Computed values

At the r2SCAN level, MnPt3Ga2 (C2/m) shows a formation energy of -0.64 eV/atom.
At the r2SCAN+rVV10 level, Sr2MnHfSe5 (#36) shows a formation energy of -1.75 eV/atom.
At the r2SCAN level, Pt2AgB (#63) shows a formation energy of -0.21 eV/atom.
According to r2SCAN+rVV10, C8H11ClCuN2O3S (#2) has a formation energy of -0.34 eV/atom.
At the r2SCAN level, Sc3P (#63) shows a formation energy of -0.89 eV/atom.
At the r2SCAN+rVV10 level, Am2Se2S (#63) shows a formation energy of -1.88 eV/atom.
At the r2SCAN level, Sc3RhB7 (Cmcm) shows a formation energy of -0.79 eV/atom.
At the r2SCAN level, Ti2RhCu (#123) shows a formation energy of -0.44 eV/atom.